DFT results

Calculations on Cu3Au-type ZnPt₃ with rev-vdW-DF2 yield a density of states within about 0.2 eV of the Fermi level of 0.880 states/eV per atom and a mean Fermi velocity of 4.365 10⁵ m/s.

Calculations on SmSbTe [P4/nmm] with SCAN yield a density of states within about 0.2 eV of the Fermi level of 1.165 states/eV per atom, a spin polarisation near the Fermi level of 56.17 % and a largest spin moment on one atom of 5.267 μB.